Crystal & Space group & Case & Method & Result \\
\hline
Pt3Au2 & P-3m1 & +3% biaxial strain in the (11-20) plane & hybrid DFT (HSE06) & density of states within about 0.2 eV of the Fermi level 0.574 states/eV per atom; energy relative to the unstrained cell 27.05 meV/atom; mean in-plane stress, positive in tension 9.002 GPa \\
MnAu5 & P-62m & at 6 GPa & DFT (r2SCAN) & density of states within about 0.2 eV of the Fermi level 0.336 states/eV per atom; spin polarisation near the Fermi level -21.41 %; largest spin moment on one atom 4.371 μB \\